Relaxed structures from a DFT study of the reaction AlI3* → AlI2* + I* on Al/Co-terminated CoAl(110) precovered with 6.6 Cl per nm²

They can include metastable forms and reference structures, such as a clean host or a free molecule. Learned potentials proposed many of the starting structures, and made any amorphous part.

A slab (Al32Cl6Co32), relaxed in rev-vdW-DF2 with the first 32 atoms held:
70
Lattice="9.8332 0 0 -3.2777 9.2708 0 0 0 25" pbc="T T F"
Al 0 0 6
Co 2.458 0 6
Al 4.917 0 6
Co 7.375 0 6
Co -0.819 2.318 6
Al 1.639 2.318 6
Co 4.097 2.318 6
Al 6.555 2.318 6
Al -1.639 4.635 6
Co 0.819 4.635 6
Al 3.278 4.635 6
Co 5.736 4.635 6
Co -2.458 6.953 6
Al 0 6.953 6
Co 2.458 6.953 6
Al 4.917 6.953 6
Co 0.819 1.159 8.007
Al 3.278 1.159 8.007
Co 5.736 1.159 8.007
Al 8.194 1.159 8.007
Al 0 3.477 8.007
Co 2.458 3.477 8.007
Al 4.917 3.477 8.007
Co 7.375 3.477 8.007
Co -0.819 5.794 8.007
Al 1.639 5.794 8.007
Co 4.097 5.794 8.007
Al 6.555 5.794 8.007
Al -1.639 8.112 8.007
Co 0.819 8.112 8.007
Al 3.278 8.112 8.007
Co 5.736 8.112 8.007
Al 0.004 0.011 10.004
Co 7.355 0.019 10.031
Co -0.793 2.321 10.009
Al 1.652 2.311 9.993
Co 4.097 2.319 10.036
Al 6.564 2.33 10.012
Al -1.638 4.639 9.984
Co 0.808 4.642 10.014
Al 3.28 4.628 9.974
Co 5.745 4.627 10.02
Al -0.011 6.938 10.02
Co 2.459 6.93 10.024
Al 4.903 6.955 9.998
Co 7.36 6.967 10.009
Co -0.804 9.258 10.041
Al 1.633 9.263 10.013
Co 5.765 1.15 11.921
Co 0.778 1.207 11.937
Co 2.457 3.51 11.872
Co 7.398 3.549 11.923
Co -0.958 5.787 11.943
Co 4.005 5.803 11.896
Co 0.755 8.103 11.929
Co 5.748 8.112 11.896
Al 3.258 1.162 12.134
Al 8.185 1.198 12.094
Al 0.064 3.459 12.098
Al 4.94 3.49 12.122
Al 6.463 5.837 12.082
Al 3.256 8.11 12.105
Al 1.606 5.789 12.151
Al -1.666 8.116 12.152
Cl -1.281 4.4 13.834
Cl 4.796 8.731 13.943
Cl 1.527 0.485 13.996
Cl 4.851 1.719 13.965
Cl 4.905 5.258 13.96
Cl 1.258 7.263 14.028
